First-principles data

AgSe(110) surface (space group F-43m, No. 216), 10.3 Å thin film by PBEsol → DOS within ~0.2 eV of E_F 0.870 states/eV per atom
ordered Ta0.5Nb0.5C(110) surface (space group P4/mmm, No. 123), 8.9 Å thin film by RPBE → DOS within ~0.2 eV of E_F 0.364 states/eV per atom
SnNiAuIn(11-20) surface (space group P3m1, No. 156), 4.2 Å thin film by vdW-DF2 (remark: doubtful) → DOS within ~0.2 eV of E_F 0.540 states/eV per atom
CuNiFeCr(110) surface (space group P4mm, No. 99), 3.4 Å thin film by PBEsol → DOS within ~0.2 eV of E_F 1.133 states/eV per atom, degree of spin polarisation around E_F -45.23 %, maximum local spin moment 2.795 Bohr magnetons
SiC (carborundum) (space group Pmma, No. 51), (100) facet, 9.0 Å thin film by PBEsol → DOS within ~0.2 eV of E_F 0.114 states/eV per atom
CdSnAs2 (cadmium tin diarsenide) (space group R-3m, No. 166), (11-20) facet, 6.0 Å thin film by PBEsol → DOS within ~0.2 eV of E_F 0.790 states/eV per atom
tetragonal germanium monoarsenide by r²SCAN → DOS within ~0.2 eV of E_F 0.238 states/eV per atom, average electron speed at the Fermi level 14.17 10⁵ m/s
Al3CoTaTi(010) surface (space group Amm2, No. 38), 5.6 Å thin film by LDA → DOS within ~0.2 eV of E_F 1.003 states/eV per atom, maximum local spin moment 0.002 Bohr magnetons
Ag (elemental silver) (space group R-3m, No. 166), (11-20) facet, 5.7 Å thin film by PBEsol → DOS within ~0.2 eV of E_F 0.369 states/eV per atom
Fe2Mn (space group P-3m1), (0001) surface, 6.0 Å film by RPBE (remark: not the ground state; doubtful) → DOS within ~0.2 eV of E_F 1.298 states/eV per atom, degree of spin polarisation around E_F -13.60 %, maximum local spin moment 1.392 Bohr magnetons
NiZnAl4 (space group I422) by PBEsol → DOS within ~0.2 eV of E_F 0.353 states/eV per atom
ordered Hf0.5Zr0.5N(110) surface (space group P4/mmm, No. 123), 4.5 Å thin film by optB88-vdW → DOS within ~0.2 eV of E_F 0.503 states/eV per atom
ordered Cs0.5Rb0.5(010) surface (space group P21/m, No. 11), 8.4 Å thin film by PBE (remark: doubtful: the k-mesh, or the interpolation on it, may be too coarse) → DOS within ~0.2 eV of E_F 0.723 states/eV per atom
IrRu(11-20) surface (space group P-6m2, No. 187), 5.5 Å thin film by rVV10 → DOS within ~0.2 eV of E_F 1.699 states/eV per atom
Pt2HfCa (space group Amm2, No. 38) by PBEsol → DOS within ~0.2 eV of E_F 0.495 states/eV per atom, average electron speed at the Fermi level 4.659 10⁵ m/s
rocksalt vanadium monocarbide(001) surface, 18.5 Å thin film by LDA → DOS within ~0.2 eV of E_F 0.542 states/eV per atom
Co5Fe2, (100) surface slab, approximately 8 Å thick, {310} in cubic notation, with ruthenium replacing the outermost iron by PBE → DOS within ~0.2 eV of E_F 1.306 states/eV per atom, degree of spin polarisation around E_F -48.60 %, maximum local spin moment 2.644 Bohr magnetons
PtNiSi2 (space group P4mm), (110) surface, 6.9 Å film by LDA (remark: doubtful) → DOS within ~0.2 eV of E_F 0.247 states/eV per atom
C54 TiSi2 (space group Fddd), (100) surface, 3.6 Å film by PBE → DOS within ~0.2 eV of E_F 0.633 states/eV per atom
FeNiB2 (space group Pmc21), (010) surface, 11.8 Å film by r²SCAN (remark: doubtful) → DOS within ~0.2 eV of E_F 0.613 states/eV per atom
NbScC2 (space group R-3m, No. 166) by PBEsol → DOS within ~0.2 eV of E_F 0.161 states/eV per atom, average electron speed at the Fermi level 5.358 10⁵ m/s
fcc copper by r²SCAN → DOS within ~0.2 eV of E_F 0.283 states/eV per atom, average electron speed at the Fermi level 11.44 10⁵ m/s
SnInAu(001) surface (space group C2/m, No. 12), 17.4 Å thin film by PBE → DOS within ~0.2 eV of E_F 0.432 states/eV per atom
Sn2Au (space group Fm-3m, No. 225) by PBEsol → DOS within ~0.2 eV of E_F 0.531 states/eV per atom, average electron speed at the Fermi level 9.646 10⁵ m/s
WMoN2 (space group P-6m2), (11-20) surface, 4.3 Å film by r2SCAN+rVV10 → DOS within ~0.2 eV of E_F 0.602 states/eV per atom
CSi3(11-20) surface (space group R3m, No. 160), 6.8 Å thin film by PBE → DOS within ~0.2 eV of E_F 0.263 states/eV per atom
PtGe2 (platinum digermanide) (space group Pnnm, No. 58), (001) facet, 5.8 Å thin film by r²SCAN (remark: doubtful) → DOS within ~0.2 eV of E_F 0.440 states/eV per atom
Zr2Ag, (001) film, about 12 Å thick, with Ti for the outermost Zr by PBEsol (remark: doubtful) → DOS within ~0.2 eV of E_F 0.824 states/eV per atom, degree of spin polarisation around E_F 27.47 %
NiMoSi(110) surface (space group F-43m, No. 216), 9.9 Å thin film by AM05 → DOS within ~0.2 eV of E_F 1.294 states/eV per atom, degree of spin polarisation around E_F 29.37 %, maximum local spin moment 0.703 Bohr magnetons
ordered Hf0.5Ti0.5N(010) surface (space group C2/m, No. 12), 6.1 Å thin film by LDA → DOS within ~0.2 eV of E_F 0.451 states/eV per atom
Mo2W2Ta(100) surface (space group C2/m, No. 12), 6.5 Å thin film by PBEsol → DOS within ~0.2 eV of E_F 0.967 states/eV per atom
MoW2Si6(010) surface (space group Fmmm, No. 69), 7.9 Å thin film by PBE → DOS within ~0.2 eV of E_F 0.591 states/eV per atom